DFT results

crystal; case; theory; remark; isotropic ¹⁷⁷Hf hyperfine coupling a [MHz]; axial ¹⁷⁷Hf hyperfine coupling b (A∥ = a + 2b) [MHz]
monoclinic HfO2; carbon substitutional on oxygen paired with an oxygen vacancy defect, charge +1, spin 1/2, on the O site with 4 Hf at a mean 2.20 Å and the O site with 3 Hf at a mean 2.08 Å, about C1 symmetry, nucleus: Hf with 6 O at 2.05 to 2.28 Å and 1 C at 2.37 Å, 2.37 Å from the atom with the most spin; PBEsol on HSE06 geometries; "this charge is never the stable one; the isotropic part lacks core polarization"; 21.8; 5.31